Calculated properties

* Pt3Ga2 (space group P-3m1): HSE electronic DOS in a window of about ±0.2 eV centered on the Fermi energy 0.332 states/eV per atom